crystal	system	theory	remark	result
the reaction Me-amd* + H2O* → HMe-amd* + OH* on Ru(0001)	HMe-amd: N,N'-dimethylacetamidine, Me-amd: N,N'-dimethylacetamidinate	harmonic transition-state theory on r2SCAN+rVV10//rev-vdW-DF2	the same calculation in rev-vdW-DF2 missed its lab check on barriers	200 °C forward rate constant per site at unit coverages, log10(k/s⁻¹) 9.6; 300 °C forward rate constant per site at unit coverages, log10(k/s⁻¹) 9.7; 400 °C forward rate constant per site at unit coverages, log10(k/s⁻¹) 9.8; log10 of the backward rate constant in site⁻¹ s⁻¹ at 300 °C and unit coverages 10.4
amorphous Si3N4 with 4.3 NH2 and 4.3 NH per nm²	reaction N-H* + APTES → N-Si(OEt)2(C3H8N)* + EtOH (APTES = (3-aminopropyl)triethoxysilane), 1.16 nm² cell	r2SCAN+rVV10	this method missed its lab check on barriers; a higher saddle may lie on the way; its edge-sharing tetrahedra may be unusually reactive; one patch of a glass that a learned potential made; the slab has a lower form	ETS relative to the separated reactants 0.13 eV
InGaZnO4 (R3m) with Sc on 25% of the Zn sites (3.1×10²¹ cm⁻³)	crystal with Ga and Zn in separate layers, periodic array of neutral dopants, at the undoped r2SCAN lattice, no spin-orbit coupling	TASK on r2SCAN geometries	the same calculation in HSE06 missed its lab check	electron Drude effective mass 0.654 m0; bare plasma energy 2.54 eV
O-site N dopant in a-InGaZnO4	at an O site with original bond lengths of 1.83 and 1.85 Å (Ga–O) and 1.96 Å (Zn–O)	DFT-HSE06	a learned potential made the glass; not checked against measurements, and a related check on crystals missed; a single hole may be bound too weakly; one site in one model	transition level ε(+1/0) measured down from the CBM 1.36 eV; transition level ε(0/-1) measured down from the CBM 0.55 eV; transition level ε(+1/0) measured from the VBM 1.21 eV; transition level ε(0/-1) measured from the VBM 2.02 eV
gas-phase reaction Ge(NEtMe)2 → GeH(NEtMe) + MeN=CHMe	-	CCSD(T)//PBE0-D3(BJ)	not checked against measurements	ΔrH(298 K) 120.6 kJ mol⁻¹
one Ni adatom on unsupported graphene with a double vacancy whose 4 dangling bonds are each capped by one H	-	rev-vdW-DF2 on r2SCAN+rVV10 geometries	not checked against measurements; leaving the opening costs more	through-plane migration barrier across the sheet from the deepest site 0.74 eV
Si-terminated bare CoSi2(111) surface (outermost trilayer Si-Co-Si)	C atom (in C2H3O; bonded to 3 H and C) of reacted acetic acid (split into C2H3O (on Co and Si) and OH (on Si)), surface coverage 0.91 nm⁻²	RPBE ΔSCF on r2SCAN+rVV10 geometries	its lab check passed, but had no case like this; other products may be lower	binding energy of the C 1s photoemission line (zero at the Fermi level, calibrated using one measured line) 284.40 eV
argon–scandium neutral-atom pair in isolation	lowest electronic state identified	scalar-relativistic r2SCAN	-	energy of the second-lowest electron configuration found relative to the lowest at r = 1 Å 0.17 eV; energy of the second-lowest electron configuration found relative to the lowest at r = 1.1 Å 0.03 eV; energy of the second-lowest electron configuration found relative to the lowest at r = 1.2 Å 0.36 eV; energy of the second-lowest electron configuration found relative to the lowest at r = 1.3 Å 0.22 eV; energy of the second-lowest electron configuration found relative to the lowest at r = 1.4 Å 0.16 eV; energy of the second-lowest electron configuration found relative to the lowest at r = 1.5 Å 0.16 eV